Simulation summary

low-density a-InGaZnO4 model with ρ = 5.24 g·cm⁻³, In atom (bonded to 5 O; 3.99 Å from the defect) at an O vacancy (charge +2; the missing O was bonded to 2 In and 2 Zn; nearest metals Zn at 2.3 Å, In at 2.5 Å, Zn at 3.1 Å, Ga at 3.3 Å and In at 3.3 Å)
functional: HSE06 on r2SCAN geometries
remark: such values missed their lab check, which had only other elements; a learned potential made the glass
¹¹⁵In quadrupolar coupling constant C_Q: 209 MHz